Computed values

(0 1 0) monoclinic RuRh<sub>2</sub>Co<sub>2</sub>Al<sub>5</sub> surface [Cm], 4.1 Å slab; HSE; computed band gap 0.0 eV
tetragonal Ru<sub>2</sub>PtGa<sub>3</sub> [P4/mmm], Mn<sub>Ru</sub>, 1-in-8 replacement; r2SCAN+rVV10; substitution energy 0.2 eV
(1 0 0) orthorhombic Co<sub>3</sub>Ni surface [Pmmn], 7.9 Å slab; rev-vdW-DF2 (remark: doubtful: it includes the strain energy of another functional's geometry); surface energy 2.5 J/m²
Be2Ru [P63/mmc], (10-10) surface, 7.5 Å film; HSE03; computed band gap 0.0 eV; vs expt.: bulk Be2Ru (phase not stated): band gap 0 eV (a metal, no gap)
Pb2SeTe [P2/m], (110) surface, 7.7 Å film; r²SCAN; ionization energy 5.1 eV
NbVF6 [Fm-3m], Zr substituting for Nb, 1 in 4; LDA (remark: not the ground state); substitution energy -3.7 eV
tetragonal NbMoO<sub>4</sub> [I-4m2]; PBEsol+DMFT; largest lasting moment of a d shell in the paramagnet 0.239 μB; largest instantaneous moment of a d shell 1.676 μB; mass enhancement of the quasiparticles 1.218
hexagonal Zr<sub>6</sub>CuTe<sub>2</sub> [P-62m]; GGA-PBEsol; volume 21 Å³ per atom
V3Ir [Fm-3m], neutral Ir vacancy, 32-atom cell; GGA-PBEsol; density of states within about 0.4 eV of the Fermi level 0.760 states/eV per atom
CdHgZnTe3 [P3m1], (11-20) surface, 9.0 Å film; r²SCAN; surface energy 0.2 J/m²
tetragonal Hf<sub>2</sub>TiO<sub>6</sub> [P4<sub>2</sub>/mnm], Sb<sub>Ti</sub>, 1-in-4 replacement; GGA-PBEsol; substitution energy 6.1 eV
(11-20) hexagonal Zr<sub>4</sub>SiC<sub>2</sub>P surface [P-6m2], 6.7 Å slab; HSE; computed band gap 0.0 eV
hexagonal Ba<sub>3</sub>ZrRu<sub>2</sub>O<sub>9</sub> [P6<sub>3</sub>/mmc], Bi<sub>Ru</sub>, 1-in-4 replacement; SOGGA; density of states within about 0.4 eV of the Fermi level 0.435 states/eV per atom
monoclinic Li<sub>4</sub>Ba<sub>3</sub>Bi<sub>4</sub> [C2/m], neutral Ba<sub>i</sub>, supercell size: 33 atoms; r²SCAN; density of states within about 0.4 eV of the Fermi level 0.091 states/eV per atom
(11-20) trigonal Ta<sub>2</sub>TiSiC<sub>4</sub> surface [P3m1], 4.9 Å slab; GGA-PBEsol; electron affinity 4.2 eV
Y4RuNi3 [P4/mmm], (110) surface, 4.7 Å film; r²SCAN; work function 3.0 eV
CTa2, (11-20) film, about 8 Å thick, with Nb for the outermost Ta; GGA-PBEsol; density of states within about 0.2 eV of the Fermi level 0.613 states/eV per atom
hexagonal FePt<sub>3</sub> [P6<sub>3</sub>/mmc]; WC (remark: doubtful); spin polarisation near the Fermi level -23.66 %
Mg4Au3In [R-3m], (10-10) surface, 4.1 Å film; r²SCAN; surface energy 0.9 J/m²
fergusonite lanthanum orthoniobate, Ba<sub>La</sub>, 1-in-4 replacement; r²SCAN; substitution energy 4.9 eV
orthorhombic Ir<sub>2</sub>Pd<sub>2</sub>CoNi<sub>3</sub>Si<sub>4</sub> [Fmm2]; r²SCAN; bulk modulus 233 GPa
orthorhombic Ag<sub>2</sub>AuSn [Cmcm]; r2SCAN+SOC (remark: doubtful: it includes the strain energy of another functional's geometry); energy of mixing from Au3Sn and Ag3Sn in the Cmcm structure -17.23 meV/atom
Mg5AgIn4 [P4/mmm], (110) surface, 4.6 Å film; GGA-PBEsol (remark: doubtful); work function 3.9 eV
CaF2 [Fm-3m], O substituting for F, 3.12% O; r2SCAN+D4; net spin moment of the cell 1 μB; largest spin moment on one atom 0.870 μB
tetragonal SrSc<sub>2</sub>In<sub>3</sub> [P4/mmm], neutral Vac<sub>Sc</sub>, 24-atom cell, chemical potentials of the pure elements; GGA-PBEsol; formation energy 1.2 eV
tetragonal MgFe<sub>4</sub>Sn<sub>6</sub> [I-42m]; optB88-vdW; magnetic moment 0.6 μB per atom
monoclinic tungsten diarsenide [C2/m], Re<sub>W</sub>, 1-in-12 replacement; r²SCAN; substitution energy 0.3 eV
orthorhombic Mg<sub>3</sub>ZrAu<sub>2</sub> [Pmc2<sub>1</sub>]; HSE; computed band gap 0.0 eV
monoclinic Ti<sub>2</sub>VSe<sub>6</sub> [C2/m]; rVV10; density of states within about 0.2 eV of the Fermi level 0.531 states/eV per atom; spin polarisation near the Fermi level 61.20 %; largest spin moment on one atom 1.107 μB
tetragonal Hf<sub>3</sub>TiC<sub>2</sub>N<sub>2</sub> [P4/mmm], neutral C<sub>N</sub>, 32-atom cell, chemical potentials of the pure elements; r²SCAN; formation energy 1.5 eV
CrB-type NbB [Cmcm], Mg substituting for Nb, 1 in 14; HSE; density of states within about 0.4 eV of the Fermi level 0.205 states/eV per atom
Sc3GaAl4N8 [Cm], neutral Cu interstitial, 32-atom cell, from the pure elements; r2SCAN+rVV10; formation energy 5.2 eV